[r2SCAN with HSE06 band edges] orthorhombic BiScO4 [#65], O self-interstitial: transition level above valence band (+2/+1) = 0.05 eV